| Compound | Symmetry | System | Theory | Result |
|---|---|---|---|---|
| CoNiSi4 (cobalt nickel silicide) | R-3m | - | GFN1-xTB (tight binding) | volume 14.2 Å³ per atom |
| Mg3Be3Zn2S8 (magnesium beryllium zinc sulfide) | C2/m | pressurized to 8 GPa | WC | calculated smallest direct gap 1.380 eV |